crystal	case	theory	remark	orders of magnitude in uptake-rate ratio, TiN(100) over Si₃N₄, at 350 °C
bare TiN(100) compared with a-Si₃N₄ terminated by 4.3 NH₂ and 4.3 NH groups per nm²	initial uptake of bis(ethylcyclopentadienyl)ruthenium after the inhibitor butyltrihydroxysilane (100 Pa; a layer with a one-molecule gap in each cell wherever it stays), precursor at 10 Pa	transition-state theory on optB88-vdW//r2SCAN+rVV10 (no better than guessing on published processes)	r2SCAN+rVV10 missed its lab check on sticking probabilities; first steps on ideal surfaces, not a film's selectivity; one patch of a glass that a learned potential made; the slab has a lower form; this approach missed its lab check on selectivity; uptake on Si3N4 may be too high; uptake on TiN(100) may be too low	-34.2